crystal  symmetry  theory  resistivity at 300 K [μΩ cm]  experiment
CaSnZn  P6₃mc  PBEsol + spin-orbit coupling  27.0  -
La2Ni2Zn  Immm  r²SCAN  78.0  -
NiSn₆Tm₂  Cmmm  r²SCAN  17.0  -
GaMnNi₂  I4/mmm  PBEsol  7.4  GaMnNi2 (phase not stated): resistivity 80 μΩ cm (magnetic shape memory material, martensitic state)